Mn6Ta7 in R-3m, no. 166
functional: r2SCAN
average QTAIM atomic volume of Ta: 16.9 Å³
average QTAIM atomic volume of Mn: 13.5 Å³

FeCu5Y2Ba4O14 in Cmmm, no. 65
functional: r²SCAN+U
average QTAIM atomic volume of Ba: 22.0 Å³
average QTAIM atomic volume of Y: 11.8 Å³
average QTAIM atomic volume of Cu: 10.2 Å³
average QTAIM atomic volume of Fe: 12.2 Å³
average QTAIM atomic volume of O: 12.4 Å³

Cu2BaGeSe4 in I222, no. 23
functional: r²SCAN+rVV10
average QTAIM atomic volume of Ba: 27.3 Å³
average QTAIM atomic volume of Cu: 17.1 Å³
average QTAIM atomic volume of Ge: 15.1 Å³
average QTAIM atomic volume of Se: 31.4 Å³

Ba6P2NS in P2_1/c, no. 14
functional: r²SCAN+rVV10
average QTAIM atomic volume of Ba: 31.5 Å³
average QTAIM atomic volume of P: 44.0 Å³
average QTAIM atomic volume of N: 20.5 Å³
average QTAIM atomic volume of S: 34.1 Å³